Calculations on the (010) surface of Y6SiTe3S2 (C2/m) (12.2 Å film) with HSE06 yield a calculated band gap of 0.0 eV.